Calculated properties

compound & system & functional & remark & highest temperature of the ALD window, scanned from 50 to 400 °C [°C] \\
\hline
two-step thermal ALD of Ru on Ru(10-11), with a Ru(C5H4Et)2 dose followed by a HCOOH dose & doses: 10 Pa for 2 s then 100 Pa for 10 s, with 5 s purges & a mean-field microkinetic model on rev-vdW-DF2 (worse than guessing on published processes) & this model missed its lab check; the model has no sink for the precursor's carbon, so any that stays limits growth; no sign that the precursor is stable; rests on which adsorbates are assumed to crowd each other; the precursor may go on decomposing, so the real window may end far lower; the film may be impure & 400 \\
thermal ALD of Ir on Ir(111) from Ir(C2H4)2Cp, then chd & doses: 10 Pa for 2 s then 100 Pa for 10 s, with 5 s purges, chd: 1,3-cyclohexadiene & a mean-field microkinetic model on optB88-vdW//rev-vdW-DF2 (worse than guessing on published processes) & this model missed its lab check; the model has no sink for the precursor's carbon, so any that stays limits growth; no sign that the precursor is stable & 175 \\
thermal ALD of W on W(110) from WH2Cp2, then O3 & doses: 10 Pa for 2 s then 100 Pa for 10 s, with 5 s purges & a mean-field microkinetic model on r²SCAN+rVV10//rev-vdW-DF2 (worse than guessing on published processes) & this model missed its lab check; the growth of metal is probably false, as such processes give oxides; the precursor already loosens a ligand as it lands; the model has no sink for the precursor's carbon, so any that stays limits growth; no sign that the precursor is stable; saturation is unsure, as dense layers rebuild the surface & 400 \\
thermal ALD of Ni on Ni(111) using Ni(CH2CHCH2)Cp followed by HI and then H2 & doses: 10 Pa for 2 s then 100 Pa for 10 s then 100 Pa for 10 s, with 5 s purges & a mean-field microkinetic model on r²SCAN+rVV10//rev-vdW-DF2 (worse than guessing on published processes) & this model missed its lab check; the model has no sink for the precursor's carbon, so any that stays limits growth; no sign that the precursor is stable & 375 \\
thermal ALD of TiSi2 on Si/Ti-terminated C54-TiSi2(131) (axes a < b < c) from Ti(N(CH3)2)2Cl2, then SiH4, then H2 & doses: 10 Pa for 2 s then 100 Pa for 10 s then 100 Pa for 10 s, with 5 s purges & a mean-field microkinetic model on rev-vdW-DF2 (worse than guessing on published processes) & this model missed its lab check; growth from the precursor alone may be false; the model has no sink for the precursor's carbon, so any that stays limits growth; no sign that the precursor is stable; some by-products' volatility is assumed; saturation is unsure, as dense layers rebuild the surface; rests on which adsorbates are assumed to crowd each other; the precursor may go on decomposing, so the real window may end far lower; the film may be impure & 400 \\